First-principles data

Calculations on orthorhombic HfK2S2Se (space group Cmcm) with r2SCAN+rVV10 shifted to the HSE06 gap yield a refractive index at long wavelengths of 2.14, an electronic permittivity of 4.58, a refractive index at 589 nm of 2.28, a birefringence at long wavelengths of 0.143, a birefringence at 589 nm of 0.248 and an onset of direct absorption at 1 per μm of 2.60 eV.
With r2SCAN+rVV10 shifted to the HSE06 gap, we obtain for triclinic BaBi2F12 (space group P1) a refractive index at long wavelengths of 1.58, an electronic permittivity of 2.51, a refractive index at 589 nm of 1.61, a birefringence at long wavelengths of 0.033, a birefringence at 589 nm of 0.036 and a Abbe number of 37.
Calculations on orthorhombic N3NbTh (space group Cmcm) with r2SCAN shifted to the HSE06 gap yield a refractive index at long wavelengths of 2.82, an electronic permittivity of 7.93, a refractive index at 589 nm of 3.05, a birefringence at long wavelengths of 0.121, a birefringence at 589 nm of 0.190 and an onset of direct absorption at 1 per μm of 2.51 eV.
Calculations on orthorhombic La3NbO7 (space group Cmcm) with r2SCAN shifted to the HSE06 gap yield a refractive index at long wavelengths of 2.10, an electronic permittivity of 4.41, a refractive index at 589 nm of 2.15, a birefringence at long wavelengths of 0.030, a birefringence at 589 nm of 0.034 and a Abbe number of 30.